First-principles data

P63/mmc MoS2(0001) on Pm-3m TlCl(110), fit 3 was studied in r2SCAN+rVV10, where its work of separation equals 0.355 J/m², its shortest distance across equals 3.48 Å and its interface dipole equals -0.132 eV.
Within r2SCAN+rVV10, γ-AgI (110) grown on NaCl-type NaH (100) is found to have a work of separation of 0.445 J/m², a shortest distance across of 1.74 Å and an interface dipole of 2.07 eV.
Within r2SCAN+rVV10, cubic Mg2Ge (111) grown on tetragonal CaO2 (001) is found to have a work of separation of 4.60 J/m², a shortest distance across of 1.83 Å and an interface dipole of 0.469 eV.
Within r2SCAN+rVV10, cubic ZnS (111)A grown on rhombohedral NaHoS2 (0001), fit 3 is found to have a work of separation of 0.891 J/m², a shortest distance across of 2.49 Å and an interface dipole of 3.01 eV.
Within r2SCAN+rVV10, hexagonal WN (0001) grown on β-W (110) is found to have a work of separation of 6.54 J/m², a shortest distance across of 2.56 Å and a contact potential of 0.460 eV.
fcc Rh (111) grown on monoclinic GaTe (20-1) was studied in r2SCAN+rVV10 (remark: this method failed a lab check: work of separation), where its work of separation equals 1.21 J/m².
Within r2SCAN+rVV10, antiperovskite Ti3AlC (100) grown on cubic NaBr (100) (remark: this method failed a lab check: work of separation) is found to have a work of separation of 0.834 J/m².
Within r2SCAN+rVV10, tetragonal ZrO2 (100) grown on monoclinic Lu2SiO5 (20-1) is found to have a work of separation of 1.61 J/m², a shortest distance across of 2.00 Å and an interface dipole of -0.760 eV.
Within r2SCAN+rVV10, tetragonal MgF2 (110) grown on cubic FeSi (100) is found to have a work of separation of 0.611 J/m², a shortest distance across of 2.04 Å and an interface dipole of -0.480 eV.
Fm-3m BaTe(100) on I4/mmm SrO2(001) was studied in r2SCAN+rVV10, where its work of separation equals 0.439 J/m², its shortest distance across equals 2.76 Å and its interface dipole equals 0.557 eV.
Within r2SCAN+rVV10, fcc Pt (111) grown on hexagonal AlN (10-10), fit 2 (remark: this method failed a lab check: work of separation) is found to have a work of separation of 2.51 J/m².
Within r2SCAN+rVV10, cubic CaF2 (110) grown on orthorhombic CaBr2 (110) is found to have a work of separation of 0.157 J/m², a shortest distance across of 2.98 Å and an interface dipole of -0.237 eV.